intermetallic Pt4NiAu [P4/mmm], (101) facet, 10.7 Å thick film | HSE06 | density of states within about 0.2 eV of the Fermi level: 0.431 states/eV per atom | spin polarisation near the Fermi level: -3.45 % | largest spin moment on one atom: 1.477 μB
intermetallic Ag7Al [I4/mmm], (100) facet, 4.0 Å thick film | EV93 | density of states within about 0.2 eV of the Fermi level: 0.343 states/eV per atom
intermetallic RuPt8 [I4/mmm] | r2SCAN | density of states within about 0.2 eV of the Fermi level: 1.747 states/eV per atom
Nb2Mo3 [P4/mmm], (110) surface, 9.0 Å film | r2SCAN | density of states within about 0.2 eV of the Fermi level: 0.719 states/eV per atom
intermetallic Y2Pt2In [P4/mbm], (100) facet, 7.7 Å thick film | r2SCAN (remark: doubtful) | density of states within about 0.2 eV of the Fermi level: 0.649 states/eV per atom
V4Cr2Mn3 [P-3m1], (0001) surface, 14.9 Å film | HSE06 | density of states within about 0.2 eV of the Fermi level: 0.469 states/eV per atom
ordered V2In0.5Al0.5C [P-6m2] | r²SCAN+D3(BJ)-ATM | density of states within about 0.2 eV of the Fermi level: 0.598 states/eV per atom
intermetallic Mg3YZn3 [P63/m], (0001) facet, 9.1 Å thick film | r²SCAN-L (remark: doubtful) | density of states within about 0.2 eV of the Fermi level: 0.695 states/eV per atom
Ba3In2Ge2 [Immm], (100) surface, 11.2 Å film | r2SCAN | density of states within about 0.2 eV of the Fermi level: 1.005 states/eV per atom
intermetallic TaNb2Mo3 [P4/mmm], (110) facet, 9.0 Å thick film | r2SCAN | density of states within about 0.2 eV of the Fermi level: 0.851 states/eV per atom
Mg3Ir2Ag, (110) film, about 11 Å thick (on the ordered crystal's own axes), with Cu for the outermost Ag | BEEF-vdW | density of states within about 0.2 eV of the Fermi level: 0.427 states/eV per atom
TaFeB [P-62m], (10-10) surface, 10.2 Å film | r2SCAN | density of states within about 0.2 eV of the Fermi level: 0.492 states/eV per atom | spin polarisation near the Fermi level: 21.56 % | largest spin moment on one atom: 1.928 μB